| compound | space group | system | functional | result |
|---|---|---|---|---|
| Sr3BiO6 | R-3 | - | GGA-PBEsol | mean density of states in a window of roughly ±0.4 eV centred on E$_{F}$ 1.069 states/eV per atom |
| SC16 gallium arsenide | - | Cl$_\text{As}$, on 1 of 16 sublattice sites | r2SCAN meta-GGA | energy of substitution 0.39 eV |